According to BEEF-vdW, SrLaAuGe(110) surface (F-43m) (10.6 Å film) (remark: doubtful: it includes the strain energy of another functional's geometry) has a surface energy γ of 0.7 J/m². According to hybrid DFT (HSE06), Ti5PtZn2(100) surface (I4/mmm) (9.5 Å film) (remark: doubtful: it includes the strain energy of another functional's geometry) has a surface energy γ of 1.9 J/m². At the DFT-PBEsol level, LaRuSn3(100) surface (I4mm) (4.7 Å film) shows a surface energy γ of 1.0 J/m². At the DFT-PBEsol level, Cr4N(010) surface (Fdd2) (9.2 Å film) shows a surface energy γ of 3.2 J/m². According to optB88-vdW, the (100) surface of Pd7InSb2 (I4/mmm) (4.0 Å film) (remark: doubtful: it includes the strain energy of another functional's geometry) has a surface energy γ of 1.2 J/m². According to DFT-PBEsol, gamma-CsPbI3(010) surface (Pnma) (9.5 Å film) has a surface energy γ of 0.2 J/m². At the SevenNet-l3i5 (machine-learned potential) level, the (100) surface of AcZnPO (P4/nmm) (10.2 Å film) shows a surface energy γ of 0.8 J/m². At the r2SCAN+SOC level, the (100) surface of TaNb2Ge2 (P4/mbm) (6.8 Å film) (remark: doubtful: it includes the strain energy of another functional's geometry) shows a surface energy γ of 2.3 J/m². According to r2SCAN+SOC, Hf3PtAl3Ge2(10-10) surface (P-62m) (17.6 Å film) (remark: doubtful: it includes the strain energy of another functional's geometry) has a surface energy γ of 1.3 J/m². At the DFT-PBEsol level, BaMgAuAg(11-20) surface (R3m) (9.5 Å film) shows a surface energy γ of 0.7 J/m². According to r2SCAN+D4, KInO2(11-20) surface (P63/mmc) (8.3 Å film) has a surface energy γ of 1.1 J/m². At the DFT (r2SCAN) level, the (100) surface of CdHg4S2Se3 (Imm2) (8.5 Å film) shows a surface energy γ of 0.2 J/m². At the MACE-MPA-0 (machine-learned potential) level, dhcp FeH(11-20) surface (P63/mmc) (6.5 Å film) shows a surface energy γ of 2.1 J/m². At the hybrid DFT (HSE06) level, the (001) surface of HfNbSn (I4/mmm) (15.2 Å film) (remark: doubtful: it includes the strain energy of another functional's geometry) shows a surface energy γ of 1.3 J/m². According to optPBE-vdW, the (10-10) surface of Hf3Au2CuAl3 (P-62m) (5.8 Å film) (remark: doubtful: it includes the strain energy of another functional's geometry) has a surface energy γ of 1.9 J/m². According to BEEF-vdW, the (010) surface of Ru3Co2Ni2 (Cm) (6.4 Å film) (remark: doubtful: it includes the strain energy of another functional's geometry) has a surface energy γ of 2.5 J/m².